Simulation summary

formula & system & theory & remark & charge-state transition level (-/2-) under the CBM [eV] & charge-state transition level (-/2-) referenced to the VBM [eV] \\
\hline
a-InGaZnO4 with interstitial O & at a site where it rests at charge 0 as a peroxide ion, with O bonded to Ga at 2.00 Å, Zn at 2.28 Å, and O bonded to Ga at 1.93 Å, Zn at 2.14 Å, In at 2.43 Å & DD-PBE0 & a learned potential made the glass; not checked against measurements, and a related check on crystals missed; a single hole may be bound too weakly; one site in one model; includes a lasting rearrangement of the glass; a lower form of another sort isn't counted & 1.92 & 1.38 \\